| formula | space group | system | functional | result |
|---|---|---|---|---|
| MnRhCd2 | Fm-3m | at 4.5 GPa | GGA-PBE | density of states within about 0.2 eV of the Fermi energy 0.607 states/eV per atom; ⟨v_F⟩ 4.604 10⁵ m/s; spin polarisation near the Fermi level -29.09 %; maximum local spin moment 3.654 μ_B |
| V6PN2 | P312 | - | GGA-PBE | density of states within about 0.2 eV of the Fermi energy 0.658 states/eV per atom |